We ran PBEsol ΔSCF on r2SCAN+rVV10 geometries on a C atom (bonded to 2 O and C) of intact adsorbed acetic acid on dried non-crystalline SiO2 with strained, surface-exposed Si and free OH at an areal density of 1.4 nm⁻² (surface coverage 0.69 nm⁻²) (remark: not checked against measurements; one small patch, and a learned potential made the glass; the surface is metastable, as it has a lower form; at best metastable, as a reacted form is lower; less sure, as electrons probably drifted into a level that the hole pulls down) and found that its ΔE_B(C 1s) relative to C coordinated by 2 O and one C in AcOH gas is 0.89 eV.